First-principles data

Q: What does HSE06 (partly with r2SCAN force constants) + T-matrix and Boltzmann transport give for Ti(Si) in 4H-silicon carbide (4H polytype, quasi-cubic (k) Si site, neutral, 1e20 defects/cm³) (remark: the same calculation in r2SCAN missed its lab check; from a small supercell, whose images affect the defect strongly)?
A: The mean phonon-defect scattering rate from the mass change alone (2 THz) is 0.037 ns⁻¹, the mean phonon-defect scattering rate from the mass change alone (3 THz) is 0.21 ns⁻¹, the mean phonon-defect scattering rate from the mass change alone (4 THz) is 0.80 ns⁻¹, the mean phonon-defect scattering rate from the mass change alone (6 THz) is 7.5 ns⁻¹, the mean phonon-defect scattering rate from the mass change alone (8 THz) is 57 ns⁻¹ and the mean phonon-defect scattering rate from the mass change alone (12 THz) is 33 ns⁻¹.